Simulation summary

## interstitial H in a stack of amorphous SiO2 between TaN(001) electrodes with 4.0 more O per nm², 1.6 Å from the electrode's outer plane at interface 1, 8.0×10¹³ per cm²
r2SCAN meta-GGA results
remark: one site in one model; only its sign was checked against measurements
shift of the metal/oxide barrier for electrons (positive toward higher effective work function): 0.23 eV

## one Ta atom on free-standing monolayer h-BN with a single N vacancy, at the transition state for passing through
r2SCAN+rVV10 results
E$_{def}$ of the sheet: 8.53 eV

## an N dangling bond (backed by two Si) with added H near the interface of Si3N4 on Si(001), 3.1 Å into the amorphous Si3N4 from interface 1
HISS results
remark: one site in one model; a lower structure may be missing; not checked against measurements
ΔE$_{rxn}$ for passivation (ref. molecular H$_2$, E$_F$ at Si midgap, neg. = exothermic): -1.96 eV

## Al-substituted rutile TiO$_2$ (16-f.u. supercell, 2 Al_Ti, 1 oxygen vacancy), lowest-energy arrangement considered, -1% biaxial epitaxial strain, (001) film, space group Cm, No. 8, ideal rutile axes ordered a ≤ b
DFT (PBEsol) results
remark: the same calculation in r2SCAN+rVV10 missed its lab check; the rutile cell can't hold a distortion that may lower it; functionals disagree on whether it's polar; the cell is polar, so this may be a frozen ferroelectric's response; r2SCAN+rVV10 missed a lab check of how strain shifts anatase's soft mode; undoped rutile TiO2 comes out much too soft
frequency of the soft mode polarized along a: 77 1/cm
polar soft-mode frequency ω$_{SM}$ along b: 77 1/cm
soft-mode wavenumber along c: 43 1/cm
fraction of the a-axis ionic permittivity due to the soft mode: 0.41
proportion of the ionic dielectric response along b arising from the soft phonon: 0.41
fractional soft-mode contribution to ε$_{ion}$ along c: 0.87

## hydrogenated amorphous silicon (a-Si:H) containing 10% hydrogen (H$_{12}$Si$_{108}$ supercell), reaction Si-H + H2 → Si-H + H2 of one molecule with one Si-H bond, at one 1.49 Å bond picked for a low transition state, with the attacked Si bonded to 2 H and 2 Si, and the leaving H to 1 Si
r2SCAN on r2SCAN+rVV10 geometries results
remark: the same calculation in r2SCAN+rVV10 missed its lab check on reaction energies; a learned potential made the glass; some cells of the glass have a lower form; an exchange, so it measures only a rearrangement of the glass
overall reaction energy from the separated molecule and glass to the reacted glass and gaseous by-product (negative if exothermic): 0.00 eV

## polar orthorhombic hafnium dioxide [Pca2$_1$], F at the O position, lattice site of multiplicity 4 and Wyckoff letter a, bonded to 3 Hf and 1 O, bond lengths averaging 2.21 Å
DD-RSH-CAM results
nearest-neighbor F-Hf distance (charge state +1): 2.13 Å
displacement of F from the lattice site in charge state +1: 0.05 Å
nearest-neighbor F-Hf distance (charge state -1): 2.19 Å
displacement of F from the lattice site in charge state -1: 0.08 Å

## free pair of neutral calcium and hafnium atoms, screened-to-unscreened ratio of the internuclear potential, for the lowest state found
scalar-relativistic r2SCAN results
remark: not checked against measurements
V(r)/[Z₁Z₂e²/(4πε₀r)] at a separation of 0.7 Å: 0.0203
V(r)/[Z₁Z₂e²/(4πε₀r)] at a separation of 0.8 Å: 0.0139
V(r)/[Z₁Z₂e²/(4πε₀r)] at a separation of 0.9 Å: 0.00960

## low-density amorphous structure of InGaZnO$_4$ at 4.75 grams per cubic centimetre, O atom (neighbours Zn at 1.90 Å (which has 4 O), In at 2.03 Å (4 O), In at 2.05 Å (5 O); 2.44 Å from the defect) at an O vacancy (charge +1; the missing O was bonded to 3 In; nearest metals In at 2.2 Å, In at 2.3 Å, In at 3.0 Å, Zn at 3.2 Å and In at 3.7 Å)
HSE06 on r2SCAN geometries results
remark: a learned potential made the glass; this form is never the stable one in HSE06
s-orbital spin population in the atom's PAW sphere: 0.009 electrons
p-electron spin moment of the atom within its PAW sphere: 0.037 electrons

## free pair of neutral oxygen and gallium atoms, lowest-lying state found, measured from the free-atom dissociation limit
scalar-relativistic Hartree-Fock results
remark: not checked against measurements
interatomic potential at 1.5 Å: -0.435 eV

## free-standing (001) slab of monoclinic (P21/c) ZrO$_2$ with 6 cation layers, adsorbate-free
PBEsol on r2SCAN+rVV10 geometries results
remark: not checked against measurements
surface energy σ (mean of both faces): 1.5 J m⁻²
E − E(bulk monoclinic P21/c): 432.0 meV per cation
absolute electrostatic potential energy difference between the vacuum regions on either side of the slab: 0.00 eV

## antipolar orthorhombic (Pbca) Hf0.5Zr0.5O2 with Al on 12.5% of the cation sites and Nb on 12.5% of the cation sites, stress-free, one quasi-random Hf12Zr12Al4Nb4O64 cell
r2SCAN+rVV10 results
cell volume normalised by the number of cation sites: 32.13 Å^3

## TiN(111)/o-Hf$_{0.5}$Zr$_{0.5}$O$_2$/TiN(111) capacitor, Zr atom (bonded to 5 O at 2.08 to 2.72 Å and 3 Ti at 2.96 to 3.48 Å; 2.7 Å into the orthorhombic Hf0.5Zr0.5O2 from the electrode's outer plane that the polarization points towards) in a stack
r2SCAN meta-GGA results
remark: one small model of the interface; the stack's own moments are left out
ground-state Bader charge of Zr: 1.69 e
number of screening electrons drawn onto the core-hole atom in states within roughly 1 eV of the Fermi energy: 1.08